Computed values

Within DFT-r2SCAN, Bi2In3O8 [C2/m] (remark: the magnetic order is undecided) is found to have a maximum atomic magnetic moment μ_max of 0.10 μB, a magnetisation μ_0M of 0.04 T and an absolute value of the spin polarization at E_F of 18 %.
Within DFT-r2SCAN, Zn3Mn2FeSn6N12 [I-4] (remark: the magnetic order is undecided) is found to have a maximum atomic magnetic moment μ_max of 3.85 μB, a magnetisation μ_0M of 0.20 T, an absolute value of the spin polarization at E_F of 82 % and a FM stabilisation energy against the most favourable competing order of -164 meV per magnetic atom.